DFT results

Calculations on Na₂CrSnBr₆ (P1) with r2SCAN+U+rVV10 yield a mean Bader charge (Na) of 0.87 e, a mean Bader charge (Cr) of 1.29 e, a mean Bader charge (Sn) of 1.20 e and a mean Bader charge (Br) of -0.71 e.
With r2SCAN+U+rVV10, we obtain for CsCrVCl₆ (P312) a mean Bader charge (Cs) of 0.90 e, a mean Bader charge (Cr) of 1.66 e, a mean Bader charge (V) of 1.47 e and a mean Bader charge (Cl) of -0.67 e.
With r2SCAN, we obtain for K₂ThMo₃O₁₂ (C2/c) a mean Bader charge (K) of 0.89 e, a mean Bader charge (Th) of 2.86 e, a mean Bader charge (Mo) of 2.74 e and a mean Bader charge (O) of -1.07 e.
Calculations on HfNiIrPt (Pmmm) with r2SCAN yield a mean Bader charge (Hf) of 1.87 e, a mean Bader charge (Ni) of 0.00 e, a mean Bader charge (Ir) of -0.90 e and a mean Bader charge (Pt) of -0.96 e.
With r2SCAN, we obtain for MnCoRuGe (F4̄3m) a mean Bader charge (Mn) of 0.71 e, a mean Bader charge (Co) of -0.03 e, a mean Bader charge (Ru) of -0.74 e and a mean Bader charge (Ge) of 0.06 e.
Calculations on Ti₅O (C2/c) with r2SCAN yield a mean Bader charge (Ti) of 0.30 e and a mean Bader charge (O) of -1.50 e.
Calculations on Zr₂Ni₂₁B₆ (Fm3̄m) with r2SCAN yield a mean Bader charge (Zr) of 1.67 e, a mean Bader charge (Ni) of -0.08 e and a mean Bader charge (B) of -0.29 e.
Calculations on Rb₂YBiSe₄ (P2/m) with r2SCAN+rVV10 yield a mean Bader charge (Rb) of 0.79 e, a mean Bader charge (Y) of 1.98 e, a mean Bader charge (Bi) of 1.20 e and a mean Bader charge (Se) of -1.19 e.
With r2SCAN, we obtain for Sr₂AgAu₃As₄ (P4̄m2) a mean Bader charge (Sr) of 1.49 e, a mean Bader charge (Ag) of 0.03 e, a mean Bader charge (Au) of -0.56 e and a mean Bader charge (As) of -0.34 e.
Calculations on RhPt₃B₂ (Pm) with r2SCAN yield a mean Bader charge (Rh) of -0.01 e, a mean Bader charge (Pt) of -0.25 e and a mean Bader charge (B) of 0.38 e.
With r2SCAN, we obtain for Ni7Pt4Ge (Cm) a mean Bader charge (Ni) of 0.24 e, a mean Bader charge (Pt) of -0.49 e and a mean Bader charge (Ge) of 0.31 e.
With r2SCAN, we obtain for Ba2La2MgTi3O12 (R-3m) a mean Bader charge (Ba) of 1.57 e, a mean Bader charge (La) of 2.18 e, a mean Bader charge (Mg) of 1.75 e, a mean Bader charge (Ti) of 2.32 e and a mean Bader charge (O) of -1.35 e.